Computed values

Formula & Space group & Method & Result \\
\hline
Ca3Ni2Sn2 & Pbcm & r²SCAN & mean Ca Bader volume 15.2 Å³; mean Ni Bader volume 21.6 Å³; mean Sn Bader volume 37.0 Å³ \\
C18H10BrFNNiS10 & P1 & r2SCAN+rVV10 shifted to the HSE06 gap & calculated absorption onset energy minus bandgap 0.01 eV; direct absorption onset at α = 10 μm⁻¹ 0.85 eV; direct contribution to the absorption coefficient at 589 nm 7.1 per μm; ideal solar conversion efficiency of a 0.5 micron thick PV cell without phonon-assisted absorption 15.9 % \\
Zn4In & Cmcm & r²SCAN & reflectivity (450 nm) 88 %; reflectivity (550 nm) 87 %; reflectivity (633 nm) 85 %; reflectivity (650 nm) 85 % \\
Pd2Cu2Ag7 & C2/m & r²SCAN & real part of the relative permittivity at 633 nm -8.2; optical dielectric constant (imaginary part, 633 nm) 11 \\
SrVN2 & P21/c & r²SCAN & electron effective mass mn* (density of states) 1.6 m_0; 300 K effective density of conduction-band states NC 4.9e+19 per cm³; CB1–CB2 separation 0.33 eV; valence-band hole effective mass 3.6 m_0; hole density-of-states effective mass 9.7 m_0; effective valence band density of states (300 K) 7.5e+20 per cm³ \\
BaZn3ScGaO7 & P63mc & r²SCAN & number of 4s electrons per gallium atom in filled states 0.5; band center ε_4s − E_VBM of occupied Ga states -5.88 eV; number of 4p electrons per gallium atom in filled states 0.8; band center ε_4p − E_VBM of occupied Ga states -3.94 eV; number of 2p electrons per oxygen atom in filled states 5.2; band center ε_2p − E_VBM of occupied O states -2.48 eV \\
Ta4WCr & P4/mmm & r²SCAN & stiffness matrix element C11 348 GPa; stiffness matrix element C12 153 GPa; stiffness matrix element C13 159 GPa; stiffness matrix element C33 334 GPa; stiffness matrix element C44 60.0 GPa; stiffness matrix element C66 53.7 GPa \\
VRu2Ir & Ama2 & r²SCAN & D(EF) 0.93 per eV per atom \\
Sr2CaCu4O8 & Cmmm & r²SCAN & λ_dip (reflectance) 550 nm; reflectance at the dip 26 % \\
FrK3Te2 & Pmc21 & r2SCAN+rVV10 & mean Fr Bader volume 47.1 Å³; mean K Bader volume 25.3 Å³; mean Te Bader volume 68.0 Å³ \\
Y2Zr2O7 & P21 & r2SCAN shifted to the HSE06 gap & direct absorption onset at α = 1 μm⁻¹ 5.95 eV; calculated absorption onset energy minus bandgap 0.15 eV; direct absorption onset at α = 10 μm⁻¹ 6.29 eV; direct contribution to the absorption coefficient at 589 nm 0.00 per μm; ideal solar conversion efficiency of a 0.5 micron thick PV cell without phonon-assisted absorption 0.0 % \\
Nb2MoFe & P4/mmm & r²SCAN & average Bader charge of Nb 0.65 e; average Bader charge of Mo -0.60 e; average Bader charge of Fe -0.70 e \\
SrTi2Ir2 & I4/mmm & r²SCAN & interband part of Im ε(ω) at a photon energy of 3 eV 11; interband part of Im ε(ω) at a photon energy of 5 eV 14 \\
Sc2Mn2GeSiC & Cm & r²SCAN & ρλ figure of merit along the worst transport axis 57.2 ×10⁻¹⁶ Ω m²; degree of transport spin polarisation -3 % \\
Ba2Cu2Cm2Ti2O11 & P4/mmm & HSE06 & calculated direct band gap 2.68 eV \\
Nb5Mo4Pt & P4/mmm & r²SCAN & plasma frequency ωp 4.59 eV; root mean square (RMS) electron velocity on the Fermi surface 4.24 ×10⁵ m/s; resistivity–mean free path product (ρλ) 11.8 ×10⁻¹⁶ Ω m²; smallest principal plasma frequency 4.41 eV; ωp,max 4.68 eV; ρλ product along the best axis 10.7 ×10⁻¹⁶ Ω m² \\